According to DFT-HSE06, Ga2Si2O7 (C2/c, no. 15) has a calculated least direct gap of 5.94 eV, a calculated band gap with spin-orbit coupling of 5.94 eV, a density of 4.18 g/cm³ and an energy above competing phases of 36 meV/atom.
At the r2SCAN+U level, NiPt3O4 (Cmmm) shows a formation energy of -0.66 eV per atom.
According to r2SCAN with independent particles and HSE06's gap, where absorption reaches 1 per μm, CaSi2Se2 (P-3m1) has a photon energy at which absorption reaches 1 per μm of 1.30 eV.
According to DFT-r2SCAN, Cu2MgZrO4 (P2/m, no. 10) has a volume of 12.6 Å³ per atom.
According to r2SCAN+rVV10, ordered PbTe0.5Se0.5 (R-3m, no. 166) has a net magnetic moment of 0.00 μB per atom.
According to DFT-PBEsol, Hf4InGaC2 (P-6m2) has a formation energy of -0.79 eV per atom.
According to r2SCAN+rVV10, KAgAl2S4 (Pbca) has a density of 3.09 g/cm³ and a cohesive energy of 4.16 eV/atom.
According to Boltzmann equation in r2SCAN, Be3SiP2Se2 (P-4m2, no. 115) (temperature: 300, grain: 20) has a mean lattice thermal conductivity at 300 K by the Boltzmann equation in r2SCAN of 65.94 W/(m K), a lattice thermal conductivity in its worst direction at 300 K by the Boltzmann equation in r2SCAN of 42.20 W/(m K), a ratio of the best direction's lattice thermal conductivity to the worst's at 300 K by the Boltzmann equation in r2SCAN of 1.84, a mean width of the phonons, as a share of their frequency, at 300 K by the Boltzmann equation in r2SCAN of 0.23 %, a share of the lattice thermal conductivity that is tunnelling between modes at 300 K by the Boltzmann equation in r2SCAN of 0.12 % and a mean lattice thermal conductivity in r2SCAN at 300 K in grains of 20 nm of 9.82 W/(m K).
According to r2SCAN+rVV10, Bi2MgO6 (P42/mnm) has a formation energy of -1.45 eV per atom.
According to an independent-particle absorption spectrum (r2SCAN, shifted to HSE06's gap), Hg2NbSbO6 (C2, no. 5) has a calculated height of the onset of absorption above the band gap of 0.16 eV, a birefringence at 589 nm of 0.392 and a refractive index at 589 nm of 2.15.
According to Boltzmann equation in r2SCAN+rVV10, Cu6HfTaTe7I (Cm, no. 8) has a share of the lattice thermal conductivity that is tunnelling between modes at 300 K by the Boltzmann equation in r2SCAN of 4.74 %, a ratio of the best direction's lattice thermal conductivity to the worst's at 300 K by the Boltzmann equation in r2SCAN of 1.21, a lattice thermal conductivity in its worst direction at 300 K by the Boltzmann equation in r2SCAN of 1.69 W/(m K), a mean width of the phonons, as a share of their frequency, at 300 K by the Boltzmann equation in r2SCAN of 2.70 % and a mean lattice thermal conductivity at 300 K by the Boltzmann equation in r2SCAN of 1.82 W/(m K).
At the DFT-HSE06 level, Li2Ba3Zr(PO4)4 (P-1, no. 2) shows a highest vibration at Γ, without the longitudinal shift, in HSE06 of 1207 cm⁻¹, a strength of the strongest infrared line in HSE06 of 3026 km/mol per formula unit, a strength per volume of all the infrared lines in HSE06 of 52.38 km/mol per Å³ and a share of the strongest infrared line in the strength of all, in HSE06 of 15 %.
At the DFT-r2SCAN level, Sc3GaO6 (R-3, no. 148) shows a density of 4.39 g/cm³, an energy above competing phases of 11 meV/atom and a cohesive energy of 6.60 eV/atom.
At the DFT-HSE06 level, ZnGa2GeP4 (I-42m, no. 121) (temperature: 300) shows a lattice thermal conductivity in its best direction at 300 K by the Boltzmann equation in HSE06 of 56.52 W/(m K), a mean lattice thermal conductivity with one isotope of each element at 300 K by the Boltzmann equation in HSE06 of 61.19 W/(m K), a share of the heat-carrying phonons' scattering that is by four-phonon collisions at 300 K by the Boltzmann equation in HSE06 of 10.0 %, a free path beyond which half of the heat is carried at 300 K by the Boltzmann equation in HSE06 of 612.8 nm, a lattice thermal conductivity along a at 300 K by the Boltzmann equation in HSE06 of 56.47 W/(m K) and a lattice thermal conductivity along b at 300 K by the Boltzmann equation in HSE06 of 56.47 W/(m K).
At the Meep, on r2SCAN with the gap of HSE06 level, Hf3TiNi2Pd2Ge4 (Cmm2, no. 35) shows a wire-grid extinction ratio at 365 nm of 49.9 dB and a wire-grid transmittance at 365 nm of 60 %.
According to DFT-r2SCAN, Zr2MoN2 (P4/nmm, no. 129) (spin-orbit: if heavy) has a phonon-limited resistivity at 300 K along the best direction of 13.41 μΩ cm, a ratio of the highest to the lowest resistivity by direction of 14.91, a phonon-limited resistivity at 77 K by Ziman's formula in r2SCAN, with any correction for spin-orbit coupling of 1.80 μΩ cm, a rise of the phonon-limited resistivity with temperature at 300 K in r2SCAN, with any correction for spin-orbit coupling of 0.426 % per K, a Drude lifetime of the electrons at 300 K in r2SCAN, with any correction for spin-orbit coupling of 8.4 fs and a plasma energy in r2SCAN, with any correction for spin-orbit coupling of 5.48 eV.